- Ba2Pd4SnGe3 (P-4m2, No. 115): r2SCAN meta-GGA imaginary part of the interband dielectric function at 0.5 eV 59, imaginary part of the interband dielectric function at 0.75 eV 51, imaginary part of the interband dielectric function at 1 eV 34, imaginary part of the interband dielectric function at 1.25 eV 26, imaginary part of the interband dielectric function at 1.5 eV 25, imaginary part of the interband dielectric function at 2 eV 11